Simulation summary

cubic Y2O3 (Ia-3), Si on Y's site next to a vacancy of O, charge -1, C1 symmetry, local vibrational mode: the 2nd highest of 2
functional: r2SCAN
KE(O)/KE(mode) for O at 1.73 Å from defect Si (higher ratio of 2 such atoms): 0.33
mode kinetic energy fraction on O at 1.73 Å from the defect Si atom (lower value of 2 such neighbors): 0.31
fractional contribution of the defect's silicon atom to the kinetic energy of the mode: 0.22
angle of the mode eigenvector to a ⟨111⟩ axis at the defect's silicon atom: 10 deg

4H-silicon carbide, H-P pair (H<sub>i</sub>–P<sub>C</sub>), C k-site, spin moment 1 μB at q = +1, 0 μB at q = 0, not the ground-state structure at q = +1 but a metastable one
functional: HSE06
remark: one charge is never the lowest (negative U); such values missed their lab check
emission FWHM at 0 K for electron capture in charge state +1: 0.60 eV